First-principles data

β-Si3N4(0001) with 6.0 NH2/nm² and 6.0 NH/nm², band of the antisymmetric C-H stretch of CH2 bonded to C and Ru (2 modes per cell) at the reacting site after the step Ru(dmbd)(CO)3 → Ru(dmbd)(CO)2* + CO (dmbd = 2,3-dimethylbutadiene), in-plane cell area of 1.5 nm²
functional: rev-vdW-DF2
remark: such values missed their lab check in r2SCAN+rVV10; the product may have lower forms
harmonic wavenumber (intensity-weighted mean): 3095 cm-1

(101)-oriented alpha-cristobalite SiO2 with 4.9 Q3 Si-OH surface sites per nm², band of the Si-O stretch of O bonded to Al and Si (mixed with the Al-O stretch of O bonded to Al and Si; one mode per cell) at the reacting site before the step Al-O-H* + HfCl4 → Al-O-HfCl3* + HCl (earlier: AlMe3 monomer binds at O-H and loses Me as CH4, then H2O replaces the grafted group's Me with OH, releasing CH4 (twice)), in-plane cell area of 1.6 nm²
functional: PBEsol
remark: such values missed their lab check in r2SCAN+rVV10
harmonic wavenumber: 1096 cm-1

bare Cu(111), band of the symmetric Mo-O stretch of O bonded to Cu and Mo (one mode per cell) at the reacting site after the step MoO2Cl2 → MoO2Cl* + Cl*, 0.9 nm² cell
functional: rev-vdW-DF2
remark: such values missed their lab check in r2SCAN+rVV10; the product may have lower forms
harmonic wavenumber: 866 cm-1

HfZrO4 (space group Pc), La on Zr's site next to interstitial H, polar orthorhombic phase, Hf and Zr in alternate (001) planes, charge 0, C1 symmetry, local vibrational mode: the 2nd highest of 2, a bend or wag of H across its bond to O
functional: HSE06 at r2SCAN's lattice
harmonic wavenumber: 957 cm-1

Ir(111) (clean), band of the symmetric Ir-N stretch of N bonded to two C and two Ir (mixed with the motion of the slab's own bonds; one mode per cell) at the reacting site before the step NMe2* + H* → HNMe2 (earlier: HNMe2 dissociates at a bond to H), in-plane cell area of 1.0 nm²
functional: PBEsol
remark: such values missed their lab check in r2SCAN+rVV10
harmonic wavenumber: 314 cm-1

2H-MoS2 (space group P63/mmc), N on S's site next to Se on S's site, 2H polytype, at the measured lattice, charge 0, C1 symmetry, local vibrational mode: the 2nd highest of 4
functional: RPBE
harmonic wavenumber: 550 cm-1

hydroxylated m-HfO2(-111) with 2.3 terminal and 2.3 bridging OH groups per nm², band of the Hf-O stretch of OH bonded to two Hf (mixed with the bend of OH bonded to two Hf; antisymmetric Hf-O stretch of O bonded to four Hf; the lower in wavenumber of 2 such; one mode per cell) at the reacting site before the step O-H* + O-Hf(OH)3* → (O)2Hf(OH)2* + H2O (earlier: HfCl4 binds at O-H and loses Cl as HCl, then H2O replaces the grafted group's Cl with OH, releasing HCl (three times)), in-plane cell area of 1.3 nm²
functional: rev-vdW-DF2
remark: such values missed their lab check in r2SCAN+rVV10; less sure, as it couples to atoms that were held
harmonic wavenumber: 463 cm-1

a-InGaZnO4 surface at a coverage of 6.9 OH/nm², band of the bend of OH bonded to Ga (one mode per cell) at the reacting site after the step O-SiH2(NEt2)* + H2O → O-SiH2(OH)* + HNEt2 (earlier: SiH2(NEt2)2 binds at O-H and loses NEt2 as HNEt2), in-plane cell area of 1.2 nm²
functional: rev-vdW-DF2
remark: such values missed their lab check in r2SCAN+rVV10; one small patch, and a learned potential made the glass; the product may have lower forms
harmonic wavenumber: 825 cm-1

AlN, boron–yttrium defect pair (BAl–YAl), charge +1, Cs symmetry, local vibrational mode: the 2nd highest of 2
functional: r2SCAN
harmonic wavenumber: 964 cm-1
harmonic wavenumber (¹⁰B in place of ¹¹B at the defect's B): 992 cm-1

TiN(111), with a full layer of NH in the places of the next N, band of the bend of NH bonded to three Ti (9 modes per cell) at the reacting site after the step N-H* + MoO2Cl2 → N-MoO2Cl* + HCl, 0.9 nm² cell
functional: PBEsol
remark: such values missed their lab check in r2SCAN+rVV10; an idealized termination; the product may have lower forms
harmonic wavenumber (intensity-weighted mean): 660 cm-1

H-passivated Si(100)-2×1 surface made up of H–Si–Si–H dimers, band of the skeletal bend at Si bonded to C, two O and Si (mixed with the motion of the slab's own bonds; the 3rd highest in wavenumber of 3 such; one mode per cell) at the reacting site after the step Si-H* + SiPh(OMe)3 → Si-SiPh(OMe)2* + MeOH, in-plane cell area of 1.2 nm²
functional: PBEsol
remark: the product may have lower forms; less sure, as it couples to atoms that were held
harmonic wavenumber: 296 cm-1

Ru(0001) (clean), band of the antisymmetric deformation of CH3 bonded to N (the lower in wavenumber of 2 such; one mode per cell) at the reacting site after the step NMe2* → MeN=CH2* + H* (earlier: NMe2 is adsorbed alone), in-plane cell area of 1.0 nm²
functional: PBEsol
remark: such values missed their lab check in r2SCAN+rVV10; the product may have lower forms
harmonic wavenumber: 1348 cm-1

4H-SiC (space group P63mc), vanadium substitutional on silicon adjacent to interstitial carbon, 4H polytype, charge 0, Cs symmetry, local vibrational mode: the 3rd highest of 3, mostly of atoms other than the defect's C, in a phonon gap
functional: RPBE at r2SCAN's lattice
remark: its lab check passed, but had no case like this
harmonic wavenumber: 654 cm-1

Mo(110) (clean), band of the wag of CH2 bonded to two Mo and N (mixed with the rock of CH3 bonded to N; one mode per cell) at the reacting site after the step NMe2* → MeN=CH2* + H* (earlier: NMe2 is adsorbed alone), in-plane cell area of 1.1 nm²
functional: PBEsol
remark: such values missed their lab check in r2SCAN+rVV10; the product may have lower forms
harmonic wavenumber: 1167 cm-1

ZnO, sodium–silicon defect pair (NaZn–SiZn), charge +1, C1 symmetry, local vibrational mode: the highest of 4, mainly a stretch of O-Si
functional: RPBE at r2SCAN's lattice
remark: its lab check passed, but had no case like this
harmonic wavenumber: 895 cm-1

clean 2×1-reconstructed Ge(001) surface, band of the antisymmetric deformation of GeH3 bonded to Ge (2 modes per cell) at the reacting site after the step GeH4(g) → GeH3* + H* (at the two atoms of one dimer (bare Ge and bare Ge)), in-plane cell area of 2.6 nm²
functional: PBEsol
remark: the product may have lower forms
harmonic wavenumber (intensity-weighted mean): 843 cm-1